Relaxed structures from a DFT study of F on S's site in free-standing monolayer GeS (puckered)

They can include metastable forms and reference structures, such as a clean host or a free molecule. Learned potentials proposed many of the starting structures, and made any amorphous part.

A slab (FGe50S49, net moment 1 μB), relaxed in HSE06:
100
Lattice="17.7165 0 0 0 23.2662 0 0 0 19" pbc="T T F"
Ge 0.132 23.048 8.021
Ge 0.008 18.521 8.234
Ge 3.582 18.54 8.243
Ge 3.581 23.164 8.207
Ge 10.673 0.018 8.335
Ge 14.257 0.044 8.333
Ge 14.08 4.719 8.321
Ge 17.654 4.714 8.28
Ge 14.131 9.305 8.34
Ge 17.708 9.286 8.337
Ge 0.001 13.906 8.295
Ge 3.555 13.913 8.305
Ge 7.089 13.926 8.325
Ge 10.621 13.918 8.323
Ge 14.161 13.906 8.308
Ge 7.121 18.586 8.294
Ge 10.663 18.605 8.307
Ge 14.2 18.573 8.279
Ge 7.119 23.238 8.296
Ge 3.5 4.607 8.36
Ge 7.048 4.59 8.365
Ge 10.598 4.608 8.371
Ge 7.051 9.236 8.369
Ge 3.539 9.254 8.357
Ge 10.566 9.285 8.357
S 1.845 21.451 8.392
S 1.796 16.936 8.547
S 5.367 21.589 8.537
S 1.654 3.039 8.562
S 5.258 2.985 8.627
S 15.883 3.139 8.61
S 12.352 7.701 8.645
S 15.914 7.7 8.635
S 1.777 12.309 8.62
S 5.323 12.315 8.638
S 8.851 12.317 8.645
S 12.385 12.304 8.633
S 15.937 12.305 8.619
S 15.942 16.931 8.565
S 5.359 16.956 8.593
S 8.898 16.991 8.616
S 12.425 16.987 8.613
S 8.908 21.648 8.597
S 16.018 21.648 8.581
S 12.476 21.694 8.61
S 8.831 2.992 8.664
S 12.396 3.033 8.665
S 5.282 7.627 8.691
S 8.822 7.645 8.682
S 1.754 7.668 8.66
F 0.411 0.473 9.856
S 3.437 0.592 10.483
S 0.032 19.233 10.521
S 3.567 19.281 10.533
S 7.05 0.646 10.599
S 10.657 0.685 10.635
S 14.301 0.735 10.619
S 14.126 5.406 10.63
S 17.669 5.363 10.6
S 3.532 10.002 10.641
S 14.154 10.006 10.636
S 17.705 10.006 10.628
S 0.009 14.647 10.58
S 14.177 14.639 10.596
S 3.556 14.656 10.589
S 7.104 14.666 10.613
S 10.642 14.66 10.61
S 7.117 19.32 10.58
S 10.684 19.347 10.592
S 14.231 19.327 10.569
Ge 1.368 2.059 10.699
S 3.482 5.282 10.661
S 7.044 5.288 10.663
S 10.603 5.337 10.661
S 7.066 9.995 10.652
S 10.602 10.005 10.65
Ge 1.788 20.869 10.739
Ge 5.327 20.919 10.842
Ge 5.192 2.19 10.895
Ge 8.836 2.251 10.949
Ge 15.931 2.545 10.902
Ge 1.741 6.936 10.949
Ge 12.347 6.993 10.943
Ge 15.91 6.994 10.93
Ge 1.764 11.615 10.921
Ge 5.304 11.61 10.937
Ge 8.833 11.611 10.944
Ge 12.379 11.613 10.934
Ge 15.933 11.615 10.921
Ge 1.782 16.262 10.858
Ge 5.327 16.268 10.892
Ge 8.877 16.274 10.91
Ge 12.42 16.259 10.905
Ge 15.952 16.25 10.869
Ge 8.891 20.938 10.888
Ge 16.032 20.88 10.869
Ge 12.467 20.954 10.89
Ge 12.487 2.287 10.957
Ge 5.268 6.884 10.979
Ge 8.811 6.911 10.972

A slab (FGe50S49, charge -1), relaxed in HSE06:
100
Lattice="17.7165 0 0 0 23.2662 0 0 0 19" pbc="T T F"
Ge 14.083 23.007 7.58
Ge 14.162 18.559 7.841
Ge 10.589 23.098 7.761
Ge 17.497 0.137 7.913
Ge 10.657 4.607 7.897
Ge 14.239 4.64 7.866
Ge 10.619 13.922 7.944
Ge 14.182 13.92 7.925
Ge 10.587 18.512 7.858
Ge 0.035 18.592 7.891
Ge 7.049 18.551 7.936
S 15.931 21.502 7.852
S 15.98 3.012 8.006
Ge 7.056 4.578 8.007
Ge 0.027 9.239 8.005
Ge 3.532 9.236 8.029
Ge 7.076 9.242 7.991
Ge 10.643 9.262 7.963
Ge 14.206 9.251 7.958
Ge 0.012 13.921 7.967
Ge 3.538 13.919 8.003
Ge 7.061 13.915 7.98
Ge 3.509 18.62 8.007
S 12.301 21.419 7.991
Ge 7.043 23.182 7.968
S 12.455 3.021 8.092
Ge 0.157 4.435 8.069
Ge 3.467 0.111 8.237
S 8.879 3.004 8.211
Ge 3.415 4.345 8.184
S 12.402 12.32 8.24
S 8.808 16.907 8.199
S 12.388 16.928 8.156
S 15.964 16.978 8.168
S 8.802 21.537 8.17
S 5.311 7.632 8.311
S 15.969 7.646 8.287
S 8.87 7.655 8.271
S 12.42 7.665 8.256
S 1.773 12.309 8.302
S 5.301 12.3 8.304
S 8.844 12.315 8.266
S 15.955 12.316 8.259
S 1.781 16.961 8.264
S 5.263 16.977 8.271
S 5.24 21.644 8.329
S 5.349 2.93 8.435
S 1.779 7.634 8.352
S 1.628 21.908 8.569
S 1.722 2.751 8.825
S 14.222 0.465 9.831
Ge 16.394 1.551 9.949
S 10.745 0.597 10.031
S 10.616 19.22 10.139
S 14.172 19.312 10.105
S 10.671 5.289 10.204
S 14.198 5.268 10.2
S 14.178 9.999 10.245
S 10.628 14.656 10.223
S 14.175 14.676 10.196
S 17.699 14.669 10.243
S 7.08 19.246 10.22
S 17.659 19.331 10.152
Ge 15.927 21.037 10.177
S 7.252 0.6 10.263
Ge 12.603 2.135 10.322
S 7.126 5.326 10.287
S 17.689 5.296 10.331
S 3.544 9.985 10.314
S 7.095 9.979 10.278
S 10.641 9.998 10.25
S 17.71 9.997 10.29
S 7.067 14.65 10.26
S 3.528 14.652 10.287
S 3.494 19.324 10.295
Ge 12.376 20.88 10.327
S 3.556 5.325 10.379
Ge 9.028 2.199 10.471
Ge 12.451 6.87 10.534
Ge 12.412 11.608 10.532
Ge 8.847 16.265 10.502
Ge 12.399 16.286 10.46
Ge 15.936 16.308 10.471
Ge 8.865 20.84 10.467
S 3.804 0.633 10.57
Ge 1.737 6.891 10.647
Ge 5.339 6.922 10.604
Ge 8.92 6.906 10.554
Ge 15.927 6.886 10.581
Ge 1.767 11.594 10.593
Ge 5.322 11.586 10.592
Ge 8.865 11.595 10.555
Ge 15.939 11.608 10.554
Ge 1.754 16.275 10.551
Ge 5.298 16.267 10.562
Ge 5.31 20.879 10.585
Ge 5.553 2.222 10.724
Ge 1.676 20.921 10.717
Ge 2.086 2.2 11.253
F 0.941 0.828 11.42

A slab (FGe50S49, charge -1), relaxed in HSE06:
100
Lattice="17.7165 0 0 0 23.2662 0 0 0 19" pbc="T T F"
Ge 14.077 23.011 7.563
Ge 10.584 23.105 7.75
Ge 14.236 4.623 7.825
Ge 10.614 13.93 7.847
Ge 14.178 13.928 7.826
Ge 10.581 18.528 7.812
Ge 0.033 18.612 7.848
Ge 14.158 18.579 7.797
S 15.927 21.507 7.828
Ge 17.494 0.144 7.912
Ge 10.654 4.592 7.854
Ge 0.022 9.227 7.903
Ge 3.528 9.224 7.927
Ge 7.074 9.23 7.89
Ge 10.639 9.249 7.863
Ge 14.201 9.238 7.857
Ge 0.007 13.929 7.868
Ge 3.533 13.926 7.905
Ge 7.057 13.922 7.882
Ge 7.044 18.567 7.893
S 15.975 2.997 7.994
Ge 0.152 4.42 8.029
Ge 7.053 4.564 7.963
Ge 3.505 18.636 7.966
S 12.295 21.424 7.972
Ge 7.039 23.187 7.957
S 12.451 3.008 8.068
Ge 3.412 4.333 8.141
S 12.398 12.326 8.131
S 15.95 12.322 8.15
S 8.802 16.919 8.136
S 12.384 16.942 8.091
S 15.96 16.995 8.103
Ge 3.463 0.115 8.226
S 8.876 2.993 8.186
S 5.308 7.623 8.223
S 8.866 7.645 8.186
S 15.964 7.636 8.199
S 12.416 7.654 8.17
S 1.769 12.314 8.191
S 5.297 12.305 8.193
S 8.84 12.32 8.157
S 1.777 16.974 8.202
S 5.258 16.99 8.209
S 8.798 21.542 8.153
S 1.774 7.625 8.262
S 5.236 21.649 8.316
S 5.347 2.922 8.412
S 1.626 21.908 8.556
S 1.72 2.749 8.809
S 14.215 0.458 9.818
S 10.74 0.598 10.022
Ge 16.384 1.549 9.951
S 14.193 5.284 10.15
S 10.637 10.003 10.143
S 14.174 10.004 10.137
S 10.624 14.646 10.132
S 14.171 14.668 10.103
S 10.611 19.21 10.102
S 14.169 19.306 10.07
S 17.654 19.325 10.118
S 7.122 5.341 10.232
S 10.667 5.303 10.152
S 3.54 9.99 10.205
S 7.091 9.985 10.171
S 17.706 10.001 10.182
S 3.523 14.64 10.195
S 7.062 14.638 10.169
S 17.694 14.659 10.15
S 7.075 19.236 10.186
Ge 15.923 21.033 10.151
S 7.25 0.602 10.253
Ge 12.601 2.135 10.303
S 3.552 5.344 10.321
S 17.686 5.314 10.277
S 3.49 19.312 10.263
Ge 12.371 20.87 10.304
Ge 8.861 11.6 10.446
Ge 12.408 11.613 10.423
Ge 15.935 11.613 10.444
Ge 8.842 16.25 10.43
Ge 12.395 16.274 10.387
Ge 15.932 16.296 10.397
Ge 8.861 20.828 10.445
Ge 9.025 2.204 10.452
Ge 5.336 6.943 10.526
Ge 8.915 6.924 10.479
Ge 12.446 6.89 10.46
Ge 15.923 6.907 10.504
Ge 1.762 11.599 10.483
Ge 5.317 11.591 10.482
Ge 1.749 16.26 10.479
Ge 5.293 16.251 10.49
S 3.801 0.637 10.559
Ge 1.735 6.914 10.568
Ge 5.306 20.866 10.566
Ge 5.551 2.226 10.705
Ge 1.673 20.908 10.696
Ge 2.102 2.225 11.24
F 0.941 0.873 11.437

A slab (FGe50S49, charge +1), relaxed in rev-vdW-DF2:
100
Lattice="18.3517 0 0 0 21.881 0 0 0 19" pbc="T T F"
Ge 0.009 4.485 8.1
Ge 0.057 21.868 8.058
Ge 3.678 21.863 8.12
Ge 7.342 -0.002 8.194
Ge 11.01 0.022 8.227
Ge 3.703 4.448 8.162
Ge 7.337 4.422 8.197
Ge 10.949 4.448 8.219
Ge 14.635 4.43 8.197
Ge 3.69 8.817 8.25
Ge 14.693 0.127 8.271
S 1.83 2.811 8.272
S 16.544 2.788 8.334
Ge 11.021 8.74 8.32
Ge 7.319 8.792 8.295
Ge 14.667 8.765 8.279
Ge 18.346 8.805 8.261
Ge 3.676 13.138 8.294
Ge 7.378 13.124 8.318
Ge 11.013 13.119 8.326
Ge 14.663 13.126 8.321
Ge 18.339 13.127 8.291
Ge 3.67 17.474 8.25
Ge 7.349 17.52 8.285
Ge 11.037 17.547 8.312
Ge 14.7 17.512 8.298
Ge 18.332 17.461 8.255
S 5.501 2.776 8.386
S 12.797 2.807 8.416
S 1.852 7.177 8.448
S 1.825 20.227 8.404
S 9.155 2.776 8.46
S 12.876 7.046 8.523
S 5.489 7.134 8.507
S 9.161 7.143 8.502
S 16.501 7.136 8.482
S 1.832 11.491 8.53
S 5.531 11.51 8.548
S 16.5 11.484 8.545
S 1.824 15.845 8.522
S 5.513 15.86 8.546
S 5.494 20.246 8.457
S 9.182 20.247 8.484
S 12.902 20.331 8.537
S 9.202 11.451 8.582
S 12.83 11.481 8.582
S 16.499 15.837 8.551
S 9.203 15.917 8.574
S 12.869 15.902 8.585
S 16.558 20.398 8.582
F 0.288 0.67 9.957
S 3.608 0.627 10.462
S 7.296 0.579 10.546
S 3.624 4.876 10.548
S 0.037 4.977 10.481
S 10.973 0.595 10.578
S 14.671 0.809 10.616
Ge 1.709 2.151 10.562
S 14.771 4.778 10.62
S 7.309 4.929 10.575
S 10.974 4.956 10.608
S 3.674 9.317 10.624
S 14.68 9.281 10.646
S 18.349 9.282 10.633
S -0.001 18.052 10.608
S 3.64 18.093 10.604
S 7.323 18.113 10.636
Ge 5.474 2.251 10.748
Ge 16.327 2.588 10.692
S 11.033 9.221 10.693
S 7.33 9.283 10.669
S 3.671 13.673 10.656
S 7.365 13.69 10.675
S 11.015 13.7 10.682
S 14.676 13.665 10.685
S 18.349 13.664 10.656
S 11.043 18.143 10.664
S 14.729 18.133 10.655
Ge 9.119 2.213 10.822
Ge 12.723 2.315 10.799
Ge 1.86 6.599 10.795
Ge 16.559 6.564 10.824
Ge 1.817 19.708 10.794
Ge 5.486 19.742 10.835
Ge 5.466 6.536 10.854
Ge 12.816 6.531 10.857
Ge 9.116 6.595 10.86
Ge 1.832 10.942 10.889
Ge 9.187 10.889 10.937
Ge 12.85 10.906 10.935
Ge 16.515 10.926 10.901
Ge 5.503 10.951 10.908
Ge 1.83 15.308 10.893
Ge 5.512 15.316 10.907
Ge 9.189 15.345 10.932
Ge 12.856 15.321 10.942
Ge 16.515 15.3 10.917
Ge 16.569 19.714 10.925
Ge 9.17 19.762 10.86
Ge 12.874 19.776 10.897

A slab (FGe50S49, net moment 1 μB), relaxed in r2SCAN+rVV10:
100
Lattice="17.6653 0 0 0 23.0312 0 0 0 19" pbc="T T F"
Ge 14.074 22.831 7.786
Ge 14.114 4.687 7.931
Ge 10.583 22.925 7.942
S 15.897 3.069 7.956
Ge 10.574 4.598 7.98
Ge 0.169 4.491 8.081
Ge 7.033 4.553 8.094
Ge 0.035 9.154 8.123
Ge 7.047 9.153 8.118
Ge 10.601 9.178 8.092
Ge 14.157 9.167 8.077
Ge 0.017 13.764 8.137
Ge 7.049 13.769 8.139
Ge 10.592 13.769 8.111
Ge 14.144 13.763 8.101
Ge 10.584 18.345 8.059
Ge 14.139 18.344 8.052
Ge 0.033 18.374 8.115
Ge 7.047 18.388 8.115
Ge 7.052 22.981 8.103
Ge 17.477 0.012 8.165
S 12.381 3.011 8.155
Ge 3.44 4.36 8.233
Ge 3.53 9.148 8.154
Ge 3.536 13.767 8.161
Ge 3.503 18.415 8.16
S 12.323 21.268 8.229
S 15.899 21.278 8.174
Ge 3.517 0.124 8.324
S 8.836 2.965 8.313
S 8.814 21.348 8.346
S 5.29 7.53 8.424
S 15.924 7.549 8.371
S 8.835 7.563 8.384
S 12.377 7.573 8.367
S 8.822 12.166 8.427
S 12.367 12.165 8.403
S 15.913 12.16 8.422
S 12.368 16.749 8.379
S 8.808 16.758 8.403
S 15.924 16.769 8.392
S 5.325 2.898 8.502
S 1.778 7.539 8.457
S 1.776 12.157 8.457
S 5.296 12.155 8.461
S 1.779 16.765 8.458
S 5.265 16.808 8.454
S 5.247 21.426 8.462
S 1.643 21.651 8.657
S 1.711 2.745 8.76
Ge 16.303 1.774 9.91
S 14.205 0.633 10.024
S 10.714 0.659 10.212
S 10.628 5.223 10.305
S 14.157 5.184 10.281
S 14.137 19.095 10.341
S 7.204 0.631 10.404
Ge 12.491 2.283 10.431
S 7.097 5.248 10.392
S 17.629 5.191 10.377
S 7.073 9.835 10.425
S 10.608 9.849 10.4
S 14.139 9.844 10.386
S 17.663 9.843 10.429
S 7.057 14.485 10.436
S 10.599 14.472 10.409
S 14.136 14.471 10.398
S 17.662 14.468 10.439
S 7.072 19.09 10.407
S 10.611 19.069 10.351
S 17.634 19.1 10.408
S 3.539 5.221 10.474
S 3.537 9.839 10.458
S 3.534 14.47 10.463
S 3.491 19.148 10.455
Ge 15.877 20.73 10.54
S 3.75 0.656 10.648
Ge 8.962 2.25 10.607
Ge 12.405 6.8 10.649
Ge 12.361 20.703 10.572
Ge 1.733 6.793 10.748
Ge 5.311 6.838 10.723
Ge 8.877 6.84 10.674
Ge 15.889 6.808 10.66
Ge 8.837 11.448 10.723
Ge 12.378 11.453 10.7
Ge 15.897 11.451 10.72
Ge 8.833 16.089 10.709
Ge 12.369 16.079 10.689
Ge 15.897 16.081 10.704
Ge 5.309 20.715 10.747
Ge 8.853 20.688 10.66
Ge 5.496 2.262 10.817
Ge 1.765 11.444 10.755
Ge 5.309 11.443 10.757
Ge 1.763 16.072 10.756
Ge 5.292 16.09 10.753
Ge 1.7 20.708 10.884
F 0.854 0.697 11.214
Ge 1.934 2.151 11.2

A slab (FGe50S49, net moment 1 μB), relaxed in rev-vdW-DF2:
100
Lattice="18.3517 0 0 0 21.881 0 0 0 19" pbc="T T F"
Ge 14.645 21.786 7.808
S 16.499 2.864 7.868
Ge 14.655 4.495 7.911
Ge 0.126 4.329 8.034
Ge 10.984 4.397 7.963
Ge 11.003 8.766 8.042
Ge 14.697 8.762 8.015
Ge 14.688 13.132 8.033
Ge 11.003 17.506 8.03
Ge 14.691 17.491 8.014
Ge 10.993 21.87 7.963
Ge 7.313 0 8.086
Ge 18.202 0.053 8.101
S 12.853 2.782 8.096
Ge 7.302 4.377 8.076
Ge 7.321 8.741 8.069
Ge 0.026 8.76 8.063
Ge 3.667 8.751 8.104
Ge 0.017 13.136 8.076
Ge 3.68 13.137 8.107
Ge 7.324 13.141 8.088
Ge 10.999 13.144 8.05
Ge 0.033 17.501 8.069
Ge 7.325 17.548 8.09
Ge 3.641 17.554 8.134
S 16.525 20.168 8.096
Ge 3.568 4.218 8.199
S 12.822 20.194 8.178
Ge 3.623 0.124 8.261
S 9.162 2.747 8.25
S 1.842 7.119 8.343
S 5.49 7.094 8.319
S 9.172 7.115 8.279
S 12.85 7.132 8.255
S 16.539 7.118 8.253
S 1.849 11.498 8.334
S 5.506 11.49 8.347
S 9.161 11.505 8.302
S 12.84 11.503 8.268
S 16.529 11.5 8.289
S 5.47 15.929 8.35
S 9.157 15.884 8.297
S 12.851 15.865 8.269
S 16.54 15.872 8.276
S 9.166 20.239 8.275
S 5.498 2.704 8.41
S 1.854 15.859 8.35
S 5.459 20.275 8.376
S 1.698 20.455 8.546
S 1.766 2.567 8.672
Ge 16.899 1.757 9.958
S 14.768 0.571 10.122
S 11.095 0.58 10.3
S 11.044 4.897 10.335
S 14.711 4.865 10.302
S 7.429 0.54 10.445
Ge 12.955 2.241 10.441
S 7.364 4.936 10.426
S 18.296 4.888 10.385
S 7.351 9.284 10.429
S 11.016 9.304 10.4
S 14.68 9.304 10.373
S 18.343 9.305 10.423
S 7.335 13.713 10.441
S 11.011 13.692 10.407
S 14.681 13.683 10.388
S 18.345 13.681 10.437
S 18.318 18.049 10.424
S 7.364 18.074 10.445
S 11.043 18.073 10.384
S 14.7 18.087 10.367
S 3.667 4.939 10.499
S 3.671 9.295 10.464
S 3.678 13.685 10.468
S 3.631 18.111 10.495
Ge 16.514 19.73 10.503
S 3.832 0.532 10.634
Ge 9.259 2.199 10.607
Ge 12.889 6.513 10.601
Ge 16.504 6.535 10.605
Ge 9.217 6.553 10.631
Ge 12.853 10.945 10.624
Ge 16.507 10.943 10.647
Ge 12.85 15.324 10.628
Ge 16.512 15.324 10.642
Ge 9.204 19.714 10.64
Ge 12.859 19.732 10.561
Ge 1.785 6.532 10.693
Ge 5.514 6.575 10.678
Ge 1.829 10.935 10.689
Ge 5.515 10.925 10.7
Ge 9.18 10.934 10.657
Ge 1.831 15.313 10.703
Ge 5.498 15.342 10.703
Ge 9.179 15.345 10.655
Ge 5.514 19.723 10.722
Ge 5.632 2.184 10.776
Ge 1.769 19.699 10.851
Ge 1.986 2.092 11.139
F 0.815 0.651 11.192

A slab (FGe50S49, charge -1), relaxed in rev-vdW-DF2:
100
Lattice="18.3517 0 0 0 21.881 0 0 0 19" pbc="T T F"
Ge 14.618 21.742 7.648
Ge 10.985 17.473 7.845
Ge 14.681 17.521 7.844
S 16.491 20.132 7.774
Ge 10.98 21.842 7.835
Ge 18.159 0.125 7.926
Ge 11.028 4.377 7.903
Ge 14.729 4.417 7.874
Ge 14.713 8.743 7.904
Ge 11.016 8.755 7.92
Ge 0.019 13.149 7.917
Ge 7.317 13.135 7.93
Ge 14.694 13.143 7.863
Ge 11 13.15 7.891
Ge 0.047 17.535 7.87
Ge 7.316 17.524 7.927
S 12.883 2.755 8.045
S 16.531 2.769 7.962
Ge 0.109 4.233 8.047
Ge 7.301 4.378 8.014
Ge 0.025 8.742 7.962
Ge 3.658 8.739 7.999
Ge 7.322 8.723 7.959
Ge 3.675 13.142 7.96
Ge 3.641 17.575 7.998
S 12.773 20.14 7.985
Ge 7.29 21.868 7.983
S 9.157 11.501 8.137
S 12.848 11.509 8.1
S 16.534 11.508 8.13
S 9.137 15.84 8.105
S 12.836 15.845 8.06
S 16.543 15.899 8.066
S 9.144 20.225 8.131
Ge 3.562 0.102 8.178
S 9.173 2.754 8.164
Ge 3.517 4.161 8.181
S 5.485 7.084 8.224
S 9.181 7.105 8.181
S 12.859 7.129 8.153
S 16.547 7.106 8.18
S 1.846 11.502 8.184
S 5.498 11.484 8.195
S 1.864 15.864 8.167
S 5.462 15.917 8.177
S 1.843 7.115 8.261
S 5.455 20.263 8.262
S 5.499 2.707 8.355
S 1.699 20.452 8.485
S 1.748 2.506 8.753
S 14.742 0.397 9.984
Ge 16.98 1.494 10.027
Ge 16.553 19.855 10.146
S 11.094 0.527 10.18
S 14.683 9.338 10.248
S 11.016 13.694 10.239
S 14.688 13.716 10.205
S 11.019 18.011 10.197
S 14.699 18.083 10.185
S 18.306 18.062 10.21
S 7.449 0.514 10.344
S 11.059 4.901 10.265
S 14.707 4.887 10.25
S 3.67 9.324 10.347
S 7.354 9.305 10.305
S 11.023 9.339 10.264
S 18.341 9.339 10.309
S 3.668 13.7 10.314
S 7.328 13.704 10.277
S 18.338 13.713 10.264
S 7.368 18.02 10.284
Ge 13.02 2.109 10.365
S 7.374 4.948 10.357
S 18.31 4.924 10.375
Ge 12.855 15.358 10.421
Ge 16.511 15.382 10.433
S 3.646 18.064 10.365
Ge 12.86 19.682 10.369
Ge 9.286 2.16 10.504
S 3.667 4.957 10.451
Ge 12.902 6.526 10.507
Ge 16.503 6.548 10.546
Ge 9.235 6.557 10.535
Ge 1.828 10.968 10.543
Ge 5.517 10.952 10.549
Ge 9.183 10.965 10.494
Ge 12.859 10.984 10.46
Ge 16.507 10.983 10.492
Ge 1.823 15.35 10.515
Ge 9.176 15.34 10.466
Ge 5.496 15.35 10.531
Ge 9.205 19.653 10.483
S 3.871 0.495 10.561
Ge 1.78 6.559 10.622
Ge 5.514 6.584 10.586
Ge 5.513 19.671 10.592
Ge 5.653 2.145 10.705
Ge 1.755 19.678 10.737
Ge 2.058 2.045 11.204
F 0.911 0.609 11.351
